Crystal, Symmetry, Method, Result
tetragonal Zn2SnSiP4, No. 82, hybrid DFT (HSE06), calculated Eg (direct) 2.15 eV
rhombohedral YTa3C4, No. 166, DFT-PBEsol, total magnetic moment per atom 0.00 μB/atom